DFT results

r2SCAN+U gives Li2Co3F12 in P1, No. 1 a calculated band gap of 0.73 eV.